* Ag2 C1 Sc2 (R-3m): r2SCAN ΔEf -0.39 eV/atom
* SbAs3Se6 (Pmc21): r²SCAN+D3(BJ) ΔEf -0.14 eV/atom
* La1 N1 Ni2 P1 (Cmcm): BEEF-vdW (remark: doubtful: it includes the strain energy of another functional's geometry) ΔEf -0.83 eV/atom
* Ba2 In2 P4 Sr1 (C2/m): r2SCAN ΔEf -0.99 eV/atom
* Ge1 Rh5 Sc6 (Immm): BEEF-vdW (remark: doubtful: it includes the strain energy of another functional's geometry) ΔEf -0.93 eV/atom
* Al1 Ga1 In1 Te3 (C2/m): r2SCAN ΔEf -0.29 eV/atom
* MgIn2SnO6 (R3): MACE-MPA-0 (machine-learned potential) ΔEf -1.98 eV/atom
* Bi2S3 (bismuth sulfide) (R-3c): PBEsol ΔEf -0.36 eV/atom [experimental value: Bi2S3 (bismuthinite, Pnma): formation enthalpy -34.2 kcal/mol]
* ordered Cu3Zn0.5Cd0.5Sn2O6 (I4mm): BEEF-vdW (remark: doubtful: it includes the strain energy of another functional's geometry) ΔEf -0.79 eV/atom
* Hf1 S6 Zr2 (P-31m): rev-vdW-DF2 ΔEf -1.72 eV/atom
* V2Fe4Ni3Pt3 (I4/mmm): PBEsol ΔEf -0.24 eV/atom
* Lu2Te3 (lutetium(III) telluride) (R-3): r²SCAN+SOC (remark: doubtful: it includes the strain energy of another functional's geometry) ΔEf -1.55 eV/atom
* Ba5SnS6 (C2/m): PET-MAD-S 1.6 (machine-learned potential) ΔEf -2.11 eV/atom
* Sb1 Se1 Zr1 (Immm): HSE06 (remark: doubtful: it includes the strain energy of another functional's geometry) ΔEf -1.08 eV/atom
* Al3 As2 P1 (C2): LDA (remark: doubtful: it includes the strain energy of another functional's geometry) ΔEf -0.51 eV/atom
* SrSeO4 (strontium selenate) (P2_1/c): r2SCAN ΔEf -1.86 eV/atom [experimental value: formation enthalpy -1143 kJ/mol (298 K)]
* Cl1 Ge1 I3 Rb2 (Immm): rSCAN (remark: doubtful: it includes the strain energy of another functional's geometry) ΔEf -1.34 eV/atom
* HfZr5C2P2 (Amm2): PBEsol ΔEf -1.15 eV/atom
* Al1 La2 Si1 (P2_1/m): LDA (remark: doubtful: it includes the strain energy of another functional's geometry) ΔEf -0.55 eV/atom
* Al3 Ga2 In1 P6 (R3): PET-OMAD-S+D3(BJ) (machine-learned potential) ΔEf -0.40 eV/atom
* ordered GaSc0.5Al1.5N2P (Cm): r2SCAN ΔEf -0.84 eV/atom
* ordered Co2HfSi0.5Ge1.5 (Amm2): r2SCAN ΔEf -0.43 eV/atom
* LiScSi2O6 pyroxene (C2/c): PBEsol ΔEf -3.00 eV/atom
* Au1 Cu1 In2 Te4 (I-4): PET-OMat-S+D3(BJ) (machine-learned potential) ΔEf -0.17 eV/atom
* Cu2 Pd3 (P4/mmm): r2SCAN ΔEf -0.09 eV/atom
* Mg2SbAsSe6 (R3): PBEsol+D3 ΔEf -0.50 eV/atom
* Al1 B1 Cu2 Se4 (I-4): r2SCAN ΔEf -0.46 eV/atom
* ilmenite magnesium titanate: LDA (remark: doubtful: it includes the strain energy of another functional's geometry) ΔEf -3.38 eV/atom [experimental value: formation enthalpy -1571.8 kJ/mol (298 K)]
* Li4 Os4 Pb1 Sn3 V4 (P-43m): PBEsol ΔEf -0.08 eV/atom
* Rh2 Ti2 Y1 (I4/mmm): PBEsol ΔEf -0.64 eV/atom
* CaWO4 (calcium tungstate) (I4_1/a): WC (remark: doubtful: it includes the strain energy of another functional's geometry) ΔEf -2.69 eV/atom [experimental value: formation enthalpy -1645.2 kJ/mol, or -2.8419 eV/atom (scheelite, 298.15 K)]
* Ge1 V1 (P2_13): PET-OMat-S (machine-learned potential) ΔEf -0.24 eV/atom